[PET-OMAD-S (machine-learned potential)] Ge4S7Se (R3m, no. 160): volume = 19 Å³ per atom
[PBE] NaYF4 (R-3m, no. 166), +1% [0001] uniaxial strain: volume = 14 Å³ per atom
[PBE] PbMoCSn (Pmm2): density of states within about 0.2 eV of the Fermi level = 0.641 states/eV per atom, mean Fermi velocity = 3.512 10⁵ m/s
[HSE06@PBE] KNaH2Se2 (Pm, no. 6): computed band gap = 3.2 eV
[PBE] NiSnSb (Pbca, no. 61): volume = 21 Å³ per atom
[PBE] MgGa2O4 (R3m) (remark: doubtful: it includes the strain energy of another functional's geometry): formation energy = -2.1 eV per atom
[MACE-MPA-0 (machine-learned potential)] ZnCdSc4O8 (F-43m, no. 216): lowest optical phonon at the zone centre (negative if imaginary) = 115.8 cm⁻¹
[PBEsol] Ru2Ni (P-3m1): formation energy = 0.2 eV per atom
[PBE] BiMnO2S (P4mm, no. 99), fixed BiCoO2S cell: computed band gap = 0.0 eV
[PBE] cubic double perovskite Ba2BiTaO6, [001] axis strained by +1.5%, remaining dimensions unchanged: hole mass (harmonic mean over directions) = 0.372 m_e, energy relative to the unstrained cell = 2.430 meV/atom, uniaxial stress, positive in tension = 3.430 GPa
[GFN1-xTB (tight binding)] GaAl2As3 (P3m1), +0.5% biaxial strain in the (0001) plane: volume = 23 Å³ per atom
[MACE-MPA-0 (machine-learned potential)] SiHfCN (P4/mmm, no. 123): volume = 11 Å³ per atom
[MS2] W2MoO9 (P4/mmm, no. 123) (remark: doubtful: the gap is so narrow that the bands may be crossed or inverted): computed smallest direct gap = 0.693 eV
[PBEsol] Ga2SbP2As (Imm2), on the lattice of Ga2AlP2As: mean distance to the nearest neighbour = 2.332 Å, mean distance from the Sb site to its 4 nearest neighbours = 2.658 Å
[LDA (VWN)] CuInTe2 (C2/m), +1% biaxial strain in the (100) plane: density of states within about 0.2 eV of the Fermi level = 0.665 states/eV per atom, mean Fermi velocity = 5.751 10⁵ m/s
[r2SCAN] Ba2TiSnO6 (Amm2, no. 38), [001] axis strained by +2%, remaining dimensions unchanged (remark: doubtful): hole mass (harmonic mean over directions) = 1.195 m_e